Simulation summary

Formula  Space group  Case  Functional  Remark  Result  measured
ThPr  R-3m  -  r2SCAN+D4  -  density 9.16 g/cm³; energy above competing phases 21 meV/atom; states at Fermi level 1.06 per eV per atom  -
Zn4MgO5(11-20) surface  P3m1  -  r2SCAN+rVV10  -  surface energy 1.41 J/m2  -
In3Ag8(10-1) surface  P2_1/m  -  r²SCAN  -  surface energy 0.77 J/m2  -
B1 strontium oxide  -  NM calculation  r²SCAN  -  density 5.01 g/cm³; cohesive energy 5.29 eV/atom  SrO (Fm-3m): density = 5.02 g/cm³; SrO (cubic, Fm-3m): cohesive energy = 5.2008 eV per atom (0 K)
Y2Te2Se  R-3m  -  r2SCAN+rVV10  -  net moment 0.00 μB/atom  -
BeZnGe2As4  I-42m  -  r²SCAN  -  shear modulus 51 GPa; Young's modulus 124 GPa  -
BaPd2P4  I4/mmm  compare: mixture  RPBE against the same mixture relaxed again  -  energy in RPBE above the mixture of its competing phases 22 meV per atom  -
Ni2ZrSi2  I4/mmm  Fe in an interstitial position  r²SCAN  with one Ni atom pushed out of its site, with the framework broken  binding energy of one added Fe atom -2.79 eV  -
Ag4Pd3(0001) surface  R-3m  -  r²SCAN  -  work function 4.54 eV  -
Sr5Sb2O2  Ima2  Cu atom occupying a Sr lattice site  the study of a defect (r2SCAN+rVV10, against HSE06's band edges)  -  defect's formation energy in mid-gap, under the growth that favours it 1.35 eV; defect's formation energy in mid-gap on its cheapest site, under the growth that favours it 1.30 eV  -
niobium diselenide  Pmmn  -  r2SCAN+rVV10  -  net moment 0.01 μB/atom  -
AlIn7Cu8Se8S8(22-1) surface  C2  -  r²SCAN  -  surface energy 0.47 J/m2  -
Mn2NbP12  C2/c  -  r2SCAN+rVV10  -  density 4.28 g/cm³; energy above competing phases -12 meV/atom; cohesive energy 4.18 eV/atom  -
Ni12La18O41  Cm  -  r²SCAN  -  largest atomic moment 1.50 μB; magnetisation 0.00 T; lead of parallel spins over the best other order -52 meV per magnetic atom  -
half-Heusler yttrium palladium bismuthide  -  -  the Wannier-Mott model (on r2SCAN's masses and permittivity)  by the Wannier-Mott model  theoretical binding energy of the exciton that the optical gap counts 0.00 eV  -
Zn2Sr2As3  C2/m  -  HSE  -  theoretical least direct gap 0.72 eV; theoretical band gap with spin-orbit coupling 0.66 eV  -
Fe5Ni3  P4/mmm  -  r²SCAN  -  net moment 2.05 μB/atom  Fe0.625Ni0.375 (alloy): saturation moment per atom = 1.914 μB (2 K, mean moment, mainly fcc)
ZrSr6O8  Fm-3m  -  the study of doping limits (r2SCAN, against HSE06's band edges)  -  n-type doping limit below the conduction-band bottom -0.05 eV; p-type doping limit above the valence-band top 1.63 eV  -
Zn2MnTa2O8  C2/c  (100) surface  the study of adsorption in HSE06+D4 (starting from r2SCAN's structures)  -  adsorption energy of CO by HSE06+D4 -0.35 eV  -
GdHg  Pm-3m  -  r²SCAN  -  density 11.45 g/cm³; energy above competing phases -95 meV/atom; cohesive energy 2.79 eV/atom; states at Fermi level 0.66 per eV per atom  -
ZnMgS2  Pna2_1  -  DD-RSH-CAM with spin-orbit coupling  -  theoretical band gap 4.93 eV  -
double perovskite FeMn2SbO6  -  -  r2SCAN+U  -  density 5.88 g/cm³; energy above competing phases 40 meV/atom  FeMn2SbO6 (ilmenite type, R-3): density = 5.63 g/cm³
Al16Zn15HgO16N16  Cm  -  r2SCANh  -  theoretical band gap 3.10 eV  -
W2PbTl2O8  R-3m  -  r2SCAN+rVV10  -  energy of formation -1.89 eV/atom  -
defect chalcopyrite zinc aluminum telluride(102) surface  -  against: ZnTe  band alignment in G0W0 (on r2SCAN's bands)  -  ionisation energy by G0W0 6.65 eV; electron affinity by G0W0 3.71 eV; barrier for electrons from ZnTe by G0W0 -0.16 eV; barrier for holes from ZnTe by G0W0 0.46 eV; limiting barrier from ZnTe by G0W0 -0.16 eV  -
Sr2Pt10H  Cmm2  -  RPBE  -  adsorption energy of H by RPBE -0.70 eV  -
Sn7Zn8Cu16SiS32  Cm  -  r2SCANh  -  volume 19.6 Å³/atom  -
yttrium dodecaboride  Fm-3m  -  r²SCAN  -  net moment 0.00 μB/atom  -
BaTl2Sb  P4mm  -  RPA on RPBE's orbitals, for r2SCAN+rVV10's lowest face  -  surface energy by the RPA 0.46 J/m²  -
CoAl4  Imma  -  r²SCAN  -  shear modulus 62 GPa; Young's modulus 156 GPa  -
V2Ti2AlN3  P6_3/mmc  -  r2SCAN+rVV10  -  density 5.18 g/cm³; energy above competing phases 9 meV/atom; cohesive energy 6.21 eV/atom; states at Fermi level 0.25 per eV per atom  -
SnZrCu2  P6_3/mmc  Cl in an interstitial position  r²SCAN  -  volume that one added Cl atom takes up 28.0 Å³; change of the cell's net moment with one Cl atom added 0.00 μB  -